We ran r2SCAN-D4//ωB97X-D3(BJ) on the gas-phase ion-pair formation e⁻ + MoO2(Me-amd) → MoO2⁻ + Me-amd⁺ (rearranged) + e⁻ (Me-amd: N,N'-dimethylacetamidinato) (remark: not checked against measurements) and found that its 0 K thermochemical threshold energy is 11.18 eV.

When the gas-phase electron-impact dissociative ionization e + Si(SH)4 → Si(SH)3⁺ + SH + 2e is calculated with ωB97M-V//ωB97X-D3(BJ) (remark: not checked against measurements), the 0 K thermochemical threshold energy is 10.33 eV.